First-principles data

Within r2SCAN+U, the (001) surface of gamma-MnO2 (C2/m) (ending in O over O and Mn, from the bulk band edges) is found to have a VBM depth below vacuum of 7.9 eV.
Zn on Se's site in MgZnSe2 (Pmn21) (site 2a at 0 0.43 0.13) was studied in r2SCAN+rVV10 with HSE06 band edges, where its no-phonon line energy for electron trapping by the defect in charge state +2 equals 1.60 eV, its reorganization energy for electron capture by the q = +2 defect equals 0.66 eV, its mean energy of the phonons coupled to electron capture by a center of charge +2 equals 17 meV, its lower bound on the HR factor for electron capture at charge +2 equals 39.5, its classical energy barrier to non-radiative electron capture by the defect in charge state +2 equals 0.33 eV and its peak emission energy E_em for electron capture at charge +2 (if radiative) equals 0.94 eV.